Calculated properties

## clean (100) surface of TiN, Br atom (bonded to Ti of the surface) of reacted HBr (split into Br (on Ti) and H (on Ti)), adsorbed at an areal density of 0.86/nm²
r²SCAN ΔSCF on r²SCAN+rVV10 geometries results
remark: its lab check passed, but had no case like this; other products may be lower
E$_B$(Br 3d5/2) (E$_F$ = 0, calibrated to one experimental line): 68.43 eV

## Cu(111) (clean surface), Br atom (bonded to 3 Cu of the surface) of reacted BBr3 (split into BBr2 (on Cu) and Br (on Cu)), adsorbed at an areal density of 1.14/nm²
PBEsol ΔSCF on r²SCAN+rVV10 geometries results
remark: its lab check passed, but had no case like this; other products may be lower
E$_B$(Br 3d5/2) (E$_F$ = 0, calibrated to one experimental line): 68.75 eV

## (0001) face of AlN with three quarters of its outermost aluminum atoms bound to NH$_2$ and the remainder to NH$_3$, Br atom (no bond to the surface; accepting 3 H bonds from N) of reacted HBr (split into Br (with no bond to the surface) and H (on N)), adsorbed at an areal density of 1.00/nm²
PBEsol ΔSCF on r²SCAN+rVV10 geometries results
remark: its lab check passed, but had no case like this; the slab has an unscreened polarization field; the slab's own field lowers the top's lines by roughly 0.55 eV against the substrate's; other products may be lower
Br 3d5/2 BE (vs. E$_{vac}$ of the adsorbate-free surface, one-point calibration to experiment): 71.32 eV

## Si(100)-(2×1), with one Cl on each dimer atom, Br atom (in Br3Hf; bonded to Hf; one of 3 alike) of reacted HfBr4 (split into Br3ClHf (with Cl from the slab, with no bond to the surface) and Br (on Si)), coverage 0.85 per nm²
PBEsol ΔSCF on r²SCAN+rVV10 geometries results
remark: its lab check passed, but had no case like this; other products may be lower
Br 3d5/2 BE (vs. E$_{vac}$ of the adsorbate-free surface, one-point calibration to experiment): 75.27 eV

## Ru(0001) (clean surface), Br atom (bonded to Ti, and to Ru of the surface; one of 2 alike) of intact adsorbed TiBr4, adsorbed at an areal density of 0.99/nm²
RPBE ΔSCF on r²SCAN+rVV10 geometries results
remark: its lab check passed, but had no case like this; partly dissociated, with a bond stretched by over 18%
E$_B$(Br 3d5/2) (E$_F$ = 0, calibrated to one experimental line): 69.14 eV

## SiO$_2$(101) (α-cristobalite, single SiOH: 4.9 nm⁻²), Br atom (bonded to B; accepting an H bond from O; one of 3 alike) of intact adsorbed BBr3, adsorbed at an areal density of 0.61/nm²
r²SCAN ΔSCF on r²SCAN+rVV10 geometries results
remark: its lab check passed, but had no case like this
Br 3d5/2 BE (vs. E$_{vac}$ of the adsorbate-free surface, one-point calibration to experiment): 75.03 eV

## clean (110) surface of RuAl, Br atom (bonded to 2 Ru of the surface) of reacted SiBr4 (split into BrSi (on Ru), 2 × Br (on Al and Ru) and Br (on Ru)), adsorbed at an areal density of 1.00/nm²
r²SCAN ΔSCF on r²SCAN+rVV10 geometries results
remark: its lab check passed, but had no case like this; other products may be lower
E$_B$(Br 3d5/2) (E$_F$ = 0, calibrated to one experimental line): 68.89 eV